Task: estimate the rev-vdW-DF2 result for LiCdBO3 [P-1].
Answer: net magnetic moment 0.0 μB/atom

Q: What does r2SCAN+D4 give for ZrB [R-3m]?
A: The net magnetic moment is 0.0 μB/atom.

Task: estimate the DFT (r2SCAN) result for SrPd4As2 [P42/mnm].
Answer: net magnetic moment 0.0 μB/atom

Q: What does DFT (r2SCAN) give for KPt2Se3 [R-3m]?
A: The net magnetic moment is 0.0 μB/atom.

Q: What does DFT (r2SCAN) give for Sr3MgZn3 [Cmcm]?
A: The net magnetic moment is 0.0 μB/atom.

Q: What does DFT (r2SCAN) give for Sc2CrC3 [Pbam]?
A: The net magnetic moment is 0.2 μB/atom.

Task: estimate the DFT (r2SCAN) result for CsAu2In2 [I4/mmm].
Answer: net magnetic moment 0.0 μB/atom

Task: estimate the HSE06+D3 result for SnS2 [P21/c].
Answer: net magnetic moment 0.0 μB/atom

Task: estimate the DFT (r2SCAN) result for pyrochlore Ca2Ir2O7.
Answer: net magnetic moment 0.1 μB/atom

Task: estimate the DFT (r2SCAN) result for Cd6RhO8 [Fm-3m].
Answer: net magnetic moment 0.1 μB/atom

Task: estimate the DFT (r2SCAN) result for LuPtAl [Pnma].
Answer: net magnetic moment 0.0 μB/atom

Task: estimate the r2SCAN+U result for NiPdF6 [R-3].
Answer: net magnetic moment 0.2 μB/atom
As measured, it has a saturation moment per atom of 0.177 μB (LiSbF6 type, 4.2 K, magnetization vs 1/H).

Task: estimate the r2SCAN+rVV10 result for Nb2SnB [P63/mmc].
Answer: net magnetic moment 0.0 μB/atom

Q: What does DFT (PBEsol) give for SrTi2Bi2O [P4/mmm]?
A: The net magnetic moment is 0.0 μB/atom.

Q: What does DFT (r2SCAN) give for CaPdGe2 [Cmcm]?
A: The net magnetic moment is 0.0 μB/atom.

Q: What does DFT (r2SCAN) give for α-La(IO3)3?
A: The net magnetic moment is 0.0 μB/atom.

Q: What does r2SCAN+rVV10 give for Ga2GeS [I-42d]?
A: The net magnetic moment is 0.0 μB/atom.

Q: What does DFT (r2SCAN) give for CaMnC [P4/nmm]?
A: The net magnetic moment is 0.0 μB/atom.

Task: estimate the r2SCAN+rVV10 result for MgCdSe2 [Pna21].
Answer: net magnetic moment 0.0 μB/atom

Q: What does r2SCAN+rVV10 give for LiSrSb2 [Pnma]?
A: The net magnetic moment is 0.0 μB/atom.

Q: What does DFT (r2SCAN) give for Pt7Cu [Fm-3m]?
A: The net magnetic moment is 0.0 μB/atom.

Task: estimate the DFT (r2SCAN) result for TiSb12O20 [I23].
Answer: net magnetic moment 0.0 μB/atom

Q: What does DFT (r2SCAN) give for laurionite-type Ba(OH)I?
A: The net magnetic moment is 0.0 μB/atom.

Q: What does DFT (r2SCAN) give for Cd4ZnO5 [I-4]?
A: The net magnetic moment is 0.0 μB/atom.

Task: estimate the r2SCAN+rVV10 result for KAsTe2 [C2].
Answer: net magnetic moment 0.0 μB/atom

Q: What does r2SCANh give for Zn3SeS2 [Cc]?
A: The net magnetic moment is 0.0 μB/atom.

Q: What does HSEsol give for Zn2SiTe4 [I-4]?
A: The net magnetic moment is 0.0 μB/atom.

Task: estimate the hybrid DFT (HSE06) result for Ca3V2O8 [C2/m].
Answer: net magnetic moment 0.0 μB/atom

Task: estimate the DFT (r2SCAN) result for LiMn3O6 [Cm].
Answer: net magnetic moment 0.0 μB/atom

Q: What does DFT (r2SCAN) give for Fe3Co7 [P4/mmm]?
A: The net magnetic moment is 2.2 μB/atom.

Q: What does DFT (r2SCAN) give for ScNbO4 [C2/m]?
A: The net magnetic moment is 0.0 μB/atom.

Task: estimate the DFT (r2SCAN) result for Mg8Ag [Cmcm].
Answer: net magnetic moment 0.0 μB/atom